Simulation summary

Pt3S2Te2Se2, ultrathin sheet / r2SCAN / mean nearest-neighbour distance 2.475 Å / thickness d from the bottommost to the topmost atom 3.302 Å / a 3.725 Å / unit cell dimension b 19.29 Å / average distance between Se and its 3 nearest neighbours 2.530 Å / average distance between Te and its 3 nearest neighbours 2.658 Å
WGe2 [Pnma], (100) surface, 9.5 Å film / r2SCAN / mean nearest-neighbour distance 2.584 Å / slab thickness d between the centres of the outermost atoms 8.501 Å / separation of the closest pair of atoms 2.552 Å
PdAgO2 [P2/m], (001) surface, 19.6 Å film / r2SCAN / mean nearest-neighbour distance 2.039 Å / slab thickness d between the centres of the outermost atoms 18.45 Å / separation of the closest pair of atoms 1.986 Å
inverse Heusler Mn2CoSb(110) surface, 6.3 Å slab / PBEsol (remark: doubtful) / mean nearest-neighbour distance 2.502 Å / slab thickness d between the centres of the outermost atoms 4.788 Å / separation of the closest pair of atoms 2.425 Å
Sn5SSe4 [I4/mmm], (110) surface, 11.8 Å film / r2SCAN / mean nearest-neighbour distance 2.709 Å / slab thickness d between the centres of the outermost atoms 9.080 Å / separation of the closest pair of atoms 2.567 Å
AgInHfS3 [Cmcm], (010) surface, 22.5 Å film / PBEsol / mean nearest-neighbour distance 2.497 Å / slab thickness d between the centres of the outermost atoms 20.49 Å / separation of the closest pair of atoms 2.356 Å
Sc5RuAl4(110) surface [P4/mmm, tetragonal], 9.3 Å slab / r2SCAN / mean nearest-neighbour distance 2.841 Å / slab thickness d between the centres of the outermost atoms 7.732 Å / separation of the closest pair of atoms 2.643 Å
CdZn2S2Te(11-20) surface [P3m1, trigonal], 4.1 Å slab / HSE06 / mean nearest-neighbour distance 2.353 Å / slab thickness d between the centres of the outermost atoms 2.833 Å / separation of the closest pair of atoms 2.260 Å
PbBrI(001) surface [Pnma, orthorhombic], 10.6 Å slab / r2SCAN / mean nearest-neighbour distance 2.933 Å / slab thickness d between the centres of the outermost atoms 9.233 Å / separation of the closest pair of atoms 2.737 Å
Ni3Sb(111) surface [Pm-3m, cubic], 6.4 Å slab / r2SCAN / mean nearest-neighbour distance 2.536 Å / slab thickness d between the centres of the outermost atoms 4.639 Å / separation of the closest pair of atoms 2.514 Å
NbPd4 [I4/m], (100) surface, 6.2 Å film / r2SCAN / mean nearest-neighbour distance 2.656 Å / slab thickness d between the centres of the outermost atoms 5.477 Å / separation of the closest pair of atoms 2.616 Å
MgHg2ZnTe4(11-20) surface [R3m, rhombohedral], 11.3 Å slab / HSE06 / mean nearest-neighbour distance 2.723 Å / slab thickness d between the centres of the outermost atoms 9.752 Å / separation of the closest pair of atoms 2.602 Å
M-type gadolinium tantalate(110) surface, 9.6 Å slab / PBEsol / mean nearest-neighbour distance 1.962 Å / slab thickness d between the centres of the outermost atoms 8.576 Å / separation of the closest pair of atoms 1.844 Å
TiSnTaS6 [Cm], sheet, 1 layer / r2SCAN+D3(BJ) / mean nearest-neighbour distance 2.452 Å / thickness d from the bottommost to the topmost atom 2.915 Å / a 3.482 Å / unit cell dimension b 18.55 Å
TaN (tantalum nitride) [I4_1md, tetragonal], (110) surface, 9.2 Å slab / HSE06 / mean nearest-neighbour distance 2.135 Å / slab thickness d between the centres of the outermost atoms 8.108 Å / separation of the closest pair of atoms 2.083 Å
Al2B2N3As(010) surface [Cm, monoclinic], 6.6 Å slab / r2SCAN / mean nearest-neighbour distance 1.605 Å / slab thickness d between the centres of the outermost atoms 6.104 Å / separation of the closest pair of atoms 1.352 Å
RuIr(10-10) surface [P-3m1, trigonal], 7.0 Å slab / r2SCAN / mean nearest-neighbour distance 2.602 Å / slab thickness d between the centres of the outermost atoms 5.249 Å / separation of the closest pair of atoms 2.570 Å
Pd2P(311) surface [Fm-3m, cubic], 8.5 Å slab / r2SCAN / mean nearest-neighbour distance 2.368 Å / slab thickness d between the centres of the outermost atoms 7.341 Å / separation of the closest pair of atoms 2.261 Å
Pb2CdSnTe4 [R3m], (11-20) surface, 4.5 Å film / HSE06 / mean nearest-neighbour distance 2.940 Å / slab thickness d between the centres of the outermost atoms 2.588 Å / separation of the closest pair of atoms 2.887 Å
Pd2Cu2InSn(100) surface [I4mm, tetragonal], 7.5 Å slab / r2SCAN / mean nearest-neighbour distance 2.620 Å / slab thickness d between the centres of the outermost atoms 5.930 Å / separation of the closest pair of atoms 2.542 Å
Hf3Mn2Pd [P4/mmm], (110) surface, 4.5 Å film / r2SCAN / mean nearest-neighbour distance 2.665 Å / slab thickness d between the centres of the outermost atoms 2.714 Å / separation of the closest pair of atoms 2.635 Å
RbNaPb2As2(11-20) surface [P3m1, trigonal], 8.5 Å slab / HSE06 / mean nearest-neighbour distance 2.886 Å / slab thickness d between the centres of the outermost atoms 7.498 Å / separation of the closest pair of atoms 2.672 Å
CdZn4Se3Te2(010) surface [Imm2, orthorhombic], 6.3 Å slab / PBEsol / mean nearest-neighbour distance 2.481 Å / slab thickness d between the centres of the outermost atoms 4.737 Å / separation of the closest pair of atoms 2.402 Å
TiP2O6F2 [P-3, trigonal], ultrathin sheet, 2-layer / HSE06+D3 / mean nearest-neighbour distance 1.549 Å / thickness d from the bottommost to the topmost atom 12.62 Å / mean interlayer spacing ⟨d⟩ 6.491 Å